| compound | symmetry | method | electronic density of states near the Fermi level (within about 0.4 eV) [states/eV per atom] | SrMgPd2Hg–LaMgPd2Hg mixing energy (I-4m2 endmembers as reference) [meV per atom] |
|---|---|---|---|---|
| Hg3Pd6Mg3LaSr2 | F222 | DFT-PBEsol | 0.424 | 4.632 |